| formula | space group | functional | calculated least direct gap with spin-orbit coupling [eV] |
|---|---|---|---|
| Ca₂AsI | #166 | r2SCAN+rVV10 | 2.08 |
| Pb5I2F8 | R3m | r2SCAN+rVV10 | 3.01 |
| Ca₃Ta₂O₈ | #15 | DFT (r2SCAN) | 4.72 |
| BiInSe₃ | #36 | r2SCAN+rVV10 | 1.28 |